Simulation summary

According to DFT-HSE06, Cl substituting for S in Cu2CdSiSSe3 (space group Cm) (1 in 4) (remark: doubtful: it includes the strain energy of another functional's geometry) has a substitution energy of 1.71 eV. At the N12 level, P substituting for Te (site 1 of 5) in Cd4Zn2STe5 (space group Cm) (1 in 15) (remark: doubtful: it includes the strain energy of another functional's geometry) shows a substitution energy of 1.41 eV.